First-principles data

HfCo₆Al₅ (No. 65) by r²SCAN -> average partial charge on hafnium by Bader partitioning 1.41 e, average partial charge on cobalt by Bader partitioning -1.77 e, average partial charge on aluminum by Bader partitioning 1.84 e
K₂CuSnCl₅ (No. 36) by r2SCAN+rVV10 -> Cu-site V_zz 11.5 ×10²¹ V/m², asymmetry parameter of the electric field gradient at Cu 0.05, size of the Cu NMR quadrupolar coupling C_Q 61.2 MHz, highest Cu NQR frequency 30.6 MHz, Sn-site V_zz -7.81 ×10²¹ V/m², asymmetry parameter of the electric field gradient at Sn 0.23
PbLaFe₂O₆ (No. 44) by r2SCAN+U -> V/N 11.9 Å³/atom
Ca₂LaCu₂Zn₂Si₄ (No. 71) by r²SCAN -> size of the La NMR quadrupolar coupling C_Q 27.6 MHz, highest La NQR frequency 5.67 MHz, Cu-site V_zz 7.44 ×10²¹ V/m², asymmetry parameter of the electric field gradient at Cu 0.07, size of the Cu NMR quadrupolar coupling C_Q 39.6 MHz, highest Cu NQR frequency 19.8 MHz
Pd₆Al₂Ge (No. 136) by r²SCAN -> computed band gap 0.00 eV
C₁₄H₁₂Cl₂F₃NO₅ (No. 1) by r2SCAN+rVV10 -> occupation n_2p per N atom 3.8, occupied N 2p band center relative to the valence band maximum -5.01 eV, occupation n_3p per Cl atom 5.0, occupied Cl 3p band center relative to the valence band maximum -2.69 eV, occupation n_2p per F atom 5.3, occupied F 2p band center relative to the valence band maximum -5.83 eV
Zr₄C₂PS (No. 187) by r²SCAN -> density of states at the Fermi level 0.38 per eV per atom
BaSr₂CaAg (No. 123) by r²SCAN -> V/N 48.2 Å³/atom